r²SCAN gives potassium scandium sulfide (KScS₄) [P4/nbm] a calculated direct gap E_g^dir of 1.29 eV.
HSE06 predicts that potassium zirconium chloride (K₂Zr₇Cl₁₈) [P1̄] has a calculated direct gap E_g^dir of 1.12 eV.
Experimentally, Sc2O3 (Ia-3) has a band gap of 6.0 eV (approximate). Experimentally, Sc2O3 (bixbyite, Ia-3) has a band gap of 6.3 eV. HSE06 predicts that Sc2O3 [Pna21] has a calculated direct gap E_g^dir of 6.04 eV and a calculated band gap with SOC of 5.99 eV.
r²SCAN gives GdOS [Cmce] a calculated direct gap E_g^dir of 2.32 eV.
HSE06 gives calcium gallium telluride (CaGa₂Te₄) [I4̄] a calculated direct gap E_g^dir of 2.49 eV, a calculated band gap with SOC of 2.02 eV and a calculated lowest direct energy gap with spin–orbit effects of 2.24 eV.
HSE06 gives Sr3Cr2O8 [C2] a calculated direct gap E_g^dir of 2.34 eV.
HSE06 predicts that PuS₂I₂ [C2/m] has a calculated direct gap E_g^dir of 1.36 eV.
HSE06 gives Mn₂Si₂O₇ [C2/m] a calculated direct gap E_g^dir of 3.51 eV.
HSE06 gives Ce3BeCrS7 [P63] a calculated direct gap E_g^dir of 2.12 eV.
HSE06 gives ungemachite (K₃Na₈Fe(NO₃)₂(SO₄)₆·6H₂O) a calculated direct gap E_g^dir of 3.77 eV.
r²SCAN predicts that titanium manganese iridium silicide (TiMnIrSi) [F4̄3m] has a calculated direct gap E_g^dir of 0.77 eV and a calculated band gap with SOC of 0.50 eV.
As measured, SrAl4O7 (C2/c) has an optical gap of 5.11 eV (powder, doped with 15% Dy3+, combustion synthesis, UV absorption). GW (G₀W₀@r2SCAN) predicts that strontium aluminum oxide (SrAl₄O₇) [C2/c] has a calculated direct gap E_g^dir of 6.96 eV, a QP weight at the VBM of 0.80, a QP weight at the CBM of 0.87, a calculated band gap with SOC of 6.96 eV and a calculated lowest direct energy gap with spin–orbit effects of 6.96 eV.
GW (G₀W₀@r2SCAN) predicts that magnesium tantalum nitride (Mg₂TaN₃) [C2/c] has a calculated direct gap E_g^dir of 3.74 eV, a QP weight at the VBM of 0.77, a QP weight at the CBM of 0.80, a calculated band gap with SOC of 2.96 eV and a calculated lowest direct energy gap with spin–orbit effects of 3.74 eV.
HSE06 predicts that Cs2Li3AlO4 [Ibam] has a calculated direct gap E_g^dir of 5.70 eV and a calculated band gap with SOC of 5.70 eV.
HSE06 gives zinc indium tin arsenide (ZnIn₂SnAs₄) [I4̄2m] a calculated direct gap E_g^dir of 0.56 eV, a calculated band gap with SOC of 0.43 eV and a calculated lowest direct energy gap with spin–orbit effects of 0.43 eV.
HSE06 gives lanthanum silver fluoride (LaAg₂F₁₁) [Ibam] a calculated direct gap E_g^dir of 1.94 eV and a calculated band gap with SOC of 1.94 eV.
HSE06 predicts that rubidium silicide (RbSi) [I4₁/acd] has a calculated direct gap E_g^dir of 1.95 eV and a calculated band gap with SOC of 1.73 eV.
HSE06 predicts that titanium niobium oxide (TiNbO₄) [P1̄] has a calculated direct gap E_g^dir of 2.00 eV.
r2SCAN+rVV10 gives Sr3PbTe4 [Pmmm] a calculated direct gap E_g^dir of 1.96 eV and a calculated band gap with SOC of 1.49 eV.
HSE06 predicts that AgAsSeS [Pm] has a calculated direct gap E_g^dir of 0.19 eV, a calculated band gap with SOC of 0.15 eV and a calculated lowest direct energy gap with spin–orbit effects of 0.15 eV.
HSE06 predicts that sodium thulium bismuth selenide (Na₃Tm₂BiSe₆) [C2/m] (remark: 4f levels left out) has a calculated direct gap E_g^dir of 3.53 eV.
r²SCAN predicts that Cs₂CrTe₃O₁₂ [R3̄m] has a calculated direct gap E_g^dir of 0.58 eV and a calculated band gap with SOC of 0.41 eV.
HSE06 predicts that C₆H₁₈I₄N₂Pb [P2₁/c] has a calculated direct gap E_g^dir of 2.81 eV, a calculated band gap with SOC of 2.02 eV and a calculated lowest direct energy gap with spin–orbit effects of 2.02 eV.
HSE06 gives PdAsO₄ [C2/c] a calculated direct gap E_g^dir of 1.63 eV.